First-principles data

| compound | case | theory | remark | ΔWF upon coating [eV] |
|---|---|---|---|---|
| adsorbate-free Cu(100) surface | ordered monolayer of the alkyne C20H38 (R-C≡CH → RCC* + ½ H2, R = octadecyl), 2-molecule cell, 4.51 molecules/nm² | rev-vdW-DF2 | this kind of calculation missed its lab check; such changes were mostly too negative | -1.75 |